Calculated properties

We ran DFT (r2SCAN) on La3NiPd2Sn3 (P-62m) and found that its second-order elastic constant C11 is 136 GPa, its second-order elastic constant C12 is 51.1 GPa, its second-order elastic constant C13 is 67.7 GPa, its second-order elastic constant C33 is 141 GPa and its second-order elastic constant C44 is 47.6 GPa.
We ran DFT (r2SCAN) on Sr₄Nb₂O₉ (strontium niobium oxide) (#2) and found that its second-order elastic constant C44 is 69.5 GPa, its second-order elastic constant C55 is 58.2 GPa, its second-order elastic constant C66 is 62.7 GPa, its second-order elastic constant C14 is 7.7 GPa, its second-order elastic constant C15 is -5.0 GPa and its second-order elastic constant C16 is -16.7 GPa.
We ran DFT (r2SCAN) on Ba(N3)2 (P21/m) and found that its second-order elastic constant C44 is 7.0 GPa, its second-order elastic constant C55 is 6.8 GPa, its second-order elastic constant C66 is 18.7 GPa, its second-order elastic constant C15 is -1.0 GPa, its second-order elastic constant C25 is 0.4 GPa and its second-order elastic constant C35 is -1.6 GPa.
We ran DFT (r2SCAN) on La3Cu2Al2 (Immm) and found that its second-order elastic constant C11 is 48.4 GPa, its second-order elastic constant C12 is 21.3 GPa, its second-order elastic constant C13 is 37.2 GPa, its second-order elastic constant C22 is 92.8 GPa, its second-order elastic constant C23 is 35.8 GPa and its second-order elastic constant C33 is 90.6 GPa.